1. PdAgCuSb (space group P3m1): DFT (PBEsol) ρ$_{0}$ × λ (∥ c) 11.96 10⁻¹⁶ Ω m²
2. alpha-hafnium: RPBE ρ$_{0}$ × λ (∥ c) 12.23 10⁻¹⁶ Ω m²
3. NaIrSi$_{3}$ (space group I4mm): DFT (PBEsol) ρ$_{0}$ × λ (∥ c) 21.18 10⁻¹⁶ Ω m²
4. YNi$_{2}$B$_{2}$Ge (space group I4/mmm): DFT (PBEsol) ρ$_{0}$ × λ (∥ c) 12.00 10⁻¹⁶ Ω m²
5. WVSi$_{4}$ (space group P4/mmm): DFT (PBEsol) ρ$_{0}$ × λ (∥ c) 31.57 10⁻¹⁶ Ω m²
6. PdCu$_{2}$ (space group P$\bar{3}$m1): DFT (PBEsol) ρ$_{0}$ × λ (∥ c) 10.55 10⁻¹⁶ Ω m²
7. NbTa$_{2}$CN$_{2}$ (space group P$\bar{6}$m2): DFT (PBEsol) ρ$_{0}$ × λ (∥ c) 35.47 10⁻¹⁶ Ω m²
8. LaIrSi3 (space group I4mm): DFT (PBE) ρ$_{0}$ × λ (∥ c) 19.07 10⁻¹⁶ Ω m²
9. ZrTi$_{2}$N$_{3}$ (space group P$\bar{3}$m1): DFT (PBE) ρ$_{0}$ × λ (∥ c) 7.263 10⁻¹⁶ Ω m²
10. SrGa4 (space group I4/mmm): DFT (PBEsol) ρ$_{0}$ × λ (∥ c) 45.37 10⁻¹⁶ Ω m²
11. GaBi (gallium bismuthide) (space group P4/nmm), on the lattice of InBi: DFT (PBEsol) ρ$_{0}$ × λ (∥ c) 33.04 10⁻¹⁶ Ω m²
12. hcp Ru (space group P63/mmc): DFT (PBEsol) ρ$_{0}$ × λ (∥ c) 3.771 10⁻¹⁶ Ω m²
13. RuNiAl$_{3}$ (space group I4mm): DFT (PBE) ρ$_{0}$ × λ (∥ c) 38.84 10⁻¹⁶ Ω m²
14. TiPdTe$_{4}$ (space group P$\bar{3}$m1), on the lattice of HfPdTe4: rev-vdW-DF2 ρ$_{0}$ × λ (∥ c) 63.70 10⁻¹⁶ Ω m²
15. TaC (space group P-62m): DFT (PBE) ρ$_{0}$ × λ (∥ c) 11.69 10⁻¹⁶ Ω m²
16. Be$_{5}$Zr (space group P6/mmm): DFT (PBEsol) ρ$_{0}$ × λ (∥ c) 19.04 10⁻¹⁶ Ω m²